DFT results

DFT (r2SCAN) predicts that LuKO2 (R3m) has a formation energy of -3.01 eV/atom. DFT (r2SCAN) gives RuY2Si (P4/mmm) a formation energy of -0.49 eV/atom.